First-principles data

ωB97X-D3(BJ) gives the product complex of the gas-phase protolysis W((CH3)3CN)2(N(CH3)2)2 + CH3OH → W((CH3)3CN)2(N(CH3)2)(CH3O) + HN(CH3)2 (singlet) a W-N internuclear distance for the bond broken in going from reactants to products of 2.45 Å, a Mayer bond order of the W–N bond broken in the reaction of 0.29, a H-O internuclear distance for the bond broken in going from reactants to products of 3.53 Å, a Mayer bond order of the H–O bond broken in the reaction of 0.00, a W-O internuclear distance for the bond formed in going from reactants to products of 1.96 Å and a tungsten-oxygen bond order from Mayer analysis for the bond that the reaction forms of 0.89.